First-principles data

double perovskite Na2LiAlH6 / DFT-r2SCAN / avg. Bader vol. (Na) 9.0 Å3 / avg. Bader vol. (Li) 3.4 Å3 / avg. Bader vol. (Al) 4.4 Å3 / avg. Bader vol. (H) 11.8 Å3
YNiB4 (I4/mmm) / DFT-r2SCAN / Vzz(Ni) -3.46 ×10²¹ V/m² / (Vxx − Vyy)/Vzz at the Ni site 0.79 / magnitude of e²qQ/h at the Ni site 13.6 MHz / highest-frequency Ni NQR line 7.45 MHz